Calculated properties

We ran r2SCAN on K$_{2}$MgMo$_{2}$O$_{8}$·2H$_{2}$O (No. 2) and found that its slope of E$_{g}$ versus pressure is 21.4 meV/GPa, its calculated bandgap volume deformation potential α$_{V}$ is -0.77 eV, its calculated volume deformation potential of the minimum direct band gap is -0.75 eV and its bulk modulus (K) is 36.1 GPa.

When Ti6RhIr (Cmmm) is calculated with r2SCAN (remark: metallic, and in good metals electrons carry most of the heat), the Pugh's ratio B/G is 2.24, the speed of sound (longitudinal) is 5.72 km s⁻¹, the shear-wave speed c$_{s}$ is 3.03 km s⁻¹, the v$_{m}$ is 3.38 km s⁻¹, the Debye temperature is 403 K and the theoretical minimum κ$_{L}$ is 1.0 W/mK.

When La4Co3Al16 (P4/mmm) is calculated with r2SCAN, the shear modulus of elasticity is 65.5 GPa, the Young's modulus of elasticity is 157 GPa, the lateral contraction ratio ν is 0.20, the volumetric mass density is 4.44 g/cm3, the bulk modulus (K) is 85.5 GPa and the Ranganathan–Ostoja-Starzewski anisotropy index is 0.07.

When La$_{2}$Ir$_{4}$GaAs$_{3}$ (No. 115) is calculated with r2SCAN, the orbital-resolved DOS at E$_{F}$ for La 5d (eV⁻¹ per La atom) is 0.77, the orbital-resolved DOS at E$_{F}$ for La 4f (eV⁻¹ per La atom) is 0.11, the orbital-resolved DOS at E$_{F}$ for Ir 5d (eV⁻¹ per Ir atom) is 0.48, the orbital-resolved DOS at E$_{F}$ for Ga 4s (eV⁻¹ per Ga atom) is 0.088, the orbital-resolved DOS at E$_{F}$ for Ga 4p (eV⁻¹ per Ga atom) is 0.56 and the orbital-resolved DOS at E$_{F}$ for As 4s (eV⁻¹ per As atom) is 0.050.

We ran r2SCAN on Mg$_{2}$Ag$_{7}$ (No. 63) and found that its C$_{abs}$/V of a small sphere in water (400–700 nm) is 35 μm²/μm³ and its C$_{abs}$/V of a small sphere in water (700–1350 nm) is 1.1 μm²/μm³.

When (C$_{8}$H$_{12}$N$_{2}$)(C$_{2}$H$_{2}$O$_{4}$) (No. 2) is calculated with r2SCAN+rVV10, the electron density-of-states effective mass is 5.3 m0, the 300 K effective density of conduction-band states N$_{C}$ is 3.1e+20 cm⁻³, the gap to the next-higher conduction band is 0.60 eV, the m$_{h}$* is 4.7 m0, the hole DOS mass m$_{dh}$ is 6.4 m0 and the VB effective density of states at 300 K is 4.1e+20 cm⁻³.

When Ta7Nb5 (Immm) is calculated with r2SCAN, the Bader partial charge averaged over Ta sites is -0.08 e and the Bader partial charge averaged over Nb sites is 0.11 e.

We ran r2SCAN on Ti$_{4}$CrCo$_{3}$ (No. 123) and found that its C$_{abs}$/V of a small sphere in water (400–700 nm) is 7.7 μm²/μm³ and its C$_{abs}$/V of a small sphere in water (700–1350 nm) is 5.5 μm²/μm³.